First-principles data

Compound, Space group, Case, Theory, Calculated energy band gap [eV]
ordered CdSe0.5Te0.5, R3m, "biaxial ε_∥ = +3%, (0001) plane", GW (G0W0@PBE), 0.80
NbTa3CN3, Cm, -, DFT (LDA), 0.00